vdW-DF2 run on BCl3 on unpassivated RuAl(110), coverage 1.00 per nm², reacted: split into BCl2 (on Ru) and Cl (on Al and Ru), 1 B-Cl bond opened (remark: the same calculation in r2SCAN+rVV10 missed its lab check; other products may be lower) finished: adsorption energy of the reacted state relative to the gas-phase molecule (negative if exothermic) = -1.25 eV
PBE0-D3(BJ) run on gas-phase reaction BH2(CF3) → BH2 + CF3 finished: d_reactant(B-C), leaving ligand = 1.596 Å, total WMBO to the leaving ligand = 0.94, relaxed force constant of the breaking bond = 349 N/m, Σq_Bader over the atoms of the leaving ligand, reactant state = -0.73 e, De (frozen fragment geometries) = 449 kJ mol⁻¹
transition-state theory on rev-vdW-DF2//r²SCAN+rVV10 run on Mo(110) with 8.0 F per nm² on its terrace, etch step *MoOF + *F → MoOF2(g) (the Mo is an adatom, and takes F from the terrace), 1.12 nm² cell (remark: not checked against measurements; a lower path may exist; other bonds change too; the products lie above the transition state) finished: base-10 logarithm of the rate constant over the barrier, in s⁻¹, at 25 °C = -2.3, base-10 logarithm of the rate constant over the barrier, in s⁻¹, at 250 °C = 4.4, base-10 logarithm of the rate constant over the barrier, in s⁻¹, at 600 °C = 8.0
optB88-vdW//r²SCAN+rVV10 run on disordered RuO2 on Ru(0001) with an OH density of 3.8 nm⁻² (ruthenium native-oxide model), reaction Ru(tmm)(CO)3 → Ru(tmm)(CO)2* + CO (Ru(tmm)(CO)3 = tricarbonyl(trimethylenemethane)ruthenium) at a full inhibitor layer of bis(dimethylamino)dimethylsilane (bound by SiMe2(NMe2)2 + H* → SiC4H12N* + C2H7N; 1.9 per nm²), 1.57 nm² supercell (remark: not checked against measurements; its electronic state is in doubt; one patch of a glass that a learned potential made) finished: overall energy change of reaction from isolated reactants to isolated products = 1.10 eV
rev-vdW-DF2 run on CCHCHCC on Cu(111) finished: shortest interfacial C–Cu bond, adsorbate C to surface Cu = 1.92 Å, maximum C–C bond distance in the adsorbate = 1.41 Å, max. C-H bond length (adsorbate) = 1.10 Å
PBE0-D3(BJ)//ωB97X-D3(BJ) run on gas-phase dissociation thd → (CH3)3CC(O)CHCO + tBu, parent molecule: the neutral radical of the 2,2,6,6-tetramethyl-3,5-heptanedionato ligand (remark: not checked against measurements) finished: D_0 = 0.83 eV
optB88-vdW//rev-vdW-DF2 run on Langmuir–Hinshelwood reaction between Mo(NH2)F3* and H* giving Mo(NH2)F2* and HF* on Mo/N-terminated beta-Mo2N(001) (remark: the same calculation in rev-vdW-DF2 missed its lab check) finished: activation energy relative to the separately adsorbed reactants = 1.99 eV
r2SCAN run on Zn interstitial in a-LaAlO3, for q = +2, averaged over cells with only the lowest-energy site of each counted (remark: this method missed its lab check; a learned potential made the glass) finished: shortest interatomic distance from Zn = 1.92 Å
PBE0-D3(BJ) run on the gas-phase reaction Si(NCO)4 + H2O → Si(NCO)3(OH) + HNCO (remark: not checked against measurements) finished: ΔH_rxn at 298 K = -11.9 kJ mol⁻¹, reaction entropy ΔSr (298 K, 1 bar) = 33 J/(mol K)
DD-PBE0 on HSE06 geometries run on diamond cubic Si (space group Fd-3m, #227), carbon in an interstitial position (C_{i}), charge -1, spin 1/2, about Cs symmetry, nucleus: Si with 1 C at 1.81 Å and 3 Si at 2.32 to 2.44 Å, 2.71 Å from the atom with the most spin (remark: the isotropic part lacks core polarization) finished: ²⁹Si isotropic hyperfine coupling constant = -42.9 MHz, b(²⁹Si) (A∥ = a + 2b) = -0.63 MHz
HSE06 on r²SCAN geometries run on amorphous In-Ga-Zn oxide (In:Ga:Zn = 4:2:3), Ga atom (bonded to 5 O at 1.87 to 2.00 Å), defect-free, quenched sample 1 (remark: such values missed their lab check; a learned potential made the glass) finished: ⁷¹Ga quadrupole coupling C_Q (eQV_zz/h) = 13.6 MHz
transition-state theory on r²SCAN+rVV10 run on a-Si3N4 slab terminated by NH2 (4.3 nm⁻²) and NH (4.3 nm⁻²), reaction N-H* + Hf(NMe2)4 → N-Hf(NMe2)3* + HNMe2 (Hf(NMe2)4 = tetrakis(dimethylamido)hafnium) at a full inhibitor layer of CF3COOH (bound by CF3COOH + NH2* → C2O2F3* + NH3; 3.4 per nm²), less one molecule per cell,, surface cell area 1.16 nm², p = 10 Pa (remark: not checked against measurements; its edge-sharing tetrahedra may be unusually reactive; one patch of a glass that a learned potential made; the slab has a lower form; with estimated vibrations) finished: Arrhenius activation energy Ea with the adsorbed state as initial state, T = 250 °C = 0.59 eV, base-10 logarithm of the Arrhenius A factor for reaction from the adsorbed precursor state in s⁻¹ at 250 °C = 9.4, log10 of the rate constant from the adsorbed state in s⁻¹ at 250 °C = 3.7, log10 kr (reverse reaction, kr in s⁻¹) at 250 °C = 12.3, lg of the reactive collision probability at the surface at 250 °C = -8.8